crystal; case; method; remark; result
intralayer interstitial B in free-standing monolayer MoTe2 (2H phase); -; DFT-HSE06; not checked against measurements; binding energy of the free neutral atom to the sheet (positive if bound) 4.93 eV
amorphous In-Zn mixed oxide with a molar In-to-Zn ratio of 1:1; "H atom (neighbours Zn at 1.74 Å (which has 4 O), Zn at 1.76 Å (4 O); nearest O at 2.30 and 2.36 Å) with the most spin in its sphere at interstitial H (charge 0; as H on metal; nearest metals Zn at 1.7 Å, Zn at 1.8 Å, In at 3.0 Å, In at 3.1 Å and Zn at 3.2 Å)"; HSE06 on r²SCAN geometries; "a learned potential made the glass; the structure isn't a minimum in HSE06; this form is never the stable one in HSE06"; "isotropic ¹H HFCC 799 MHz; principal ¹H hyperfine coupling constant of least magnitude 796 MHz; middle eigenvalue of the ¹H hyperfine matrix (ordered by magnitude) 800 MHz; ¹H hyperfine coupling tensor principal component (largest in magnitude) 801 MHz"
gas-phase reaction MoCl5 + B(OH)(OSiH3)2 → Mo(OB(OSiH3)2)Cl4 + HCl; "second reactant: a molecular model of boron's hydroxyl; surface modeled: silica"; transition-state theory with Eckart tunneling on PBE0-D3(BJ)//ωB97X-D3(BJ); not checked against measurements; "log10 of the high-pressure-limit rate constant (cm³ molecule⁻¹ s⁻¹) at 100 °C -19.0; log10 of the high-pressure-limit rate constant (cm³ molecule⁻¹ s⁻¹) at 200 °C -18.4; log10 of the high-pressure-limit rate constant (cm³ molecule⁻¹ s⁻¹) at 300 °C -18.0; log10 of the high-pressure-limit rate constant (cm³ molecule⁻¹ s⁻¹) at 400 °C -17.7"
α-quartz SiO2; Cu(i), spin magnetic moments of 0 and 1 μB in charge states +1 and 0, respectively; DD-r²SCAN; "one charge is never the lowest (negative U); one vibration describes it poorly; from an extrapolated curve; such values missed their lab check"; Huang-Rhys parameter for charge state 0, from the relaxed geometry of charge state +1 84
rs-MgO; (111) film clamped to the lattice of NbN, space group R-3m, pseudocubic axes a ≤ b ≤ c, single domain at 0 K and fixed strain; DFT (LDA); "not checked against measurements; r2SCAN+rVV10 misses the rise in permittivity seen in real (Be,Mg)O films"; "minimum principal static relative permittivity 12.0; second-largest principal static dielectric constant 12.4; maximum principal static relative permittivity 12.4"
the aqueous cleavage of the Si-O bond of Si(OH)3-OPO(OH)2 (a cluster model of phosphosilicate glass) by acid hydrolysis with H3O⁺; 3 further explicit waters, etchant at 1 mol/L, associative path; DLPNO-CCSD(T)/CBS//B3LYP-D4 plus ωB97M-V/SMD solvation; "this method missed its lab check; probably too high, as the hydronium must stay beside the bond"; "Gibbs free energy of the reactant complex relative to the separated reactants at 25 °C 13.8 kJ mol⁻¹; ΔG of the first intermediate (adduct) vs. separated reactants at 25 °C 45.1 kJ mol⁻¹; relative free energy at 25 °C of the adduct formed as the second intermediate, with the sum of the isolated reactants set to zero 65.2 kJ mol⁻¹; Gibbs energy ΔG of the post-reactive complex relative to the reactants at infinite separation (25 °C) 18.3 kJ mol⁻¹"
[Ru(H2O)6]³⁺(aq) + C2H2N3⁻(aq) ⇌ [Ru(C2H3N3)(OH)(H2O)4]²⁺(aq) + H2O; ligand, in any protonation state: 1,2,3-triazole; ωB97M-V/C-PCM//B3LYP-D4 with no outer waters; the same calculation in ωB97M-V/SMD missed its lab check; log10 of the association constant at 25 °C 37.9
Si(100)-(2×1):H with H–Si–Si–H dimers; "Cl atom (in Cl3Ga; bonded to Ga; one of 2 alike) of reacted GaCl3 (inserted into a surface Si-Si bond), adsorbate coverage of 0.85 per nm²"; r²SCAN on r²SCAN+rVV10 geometries; other products may be lower; "Cl Bader charge (ground state) -0.58 e; final-state partial charge on Cl from Bader analysis, including the charge of the core hole 0.10 e; increase in the adsorbate's Bader electron population with the core hole (an overestimate of the charge transfer) 0.38"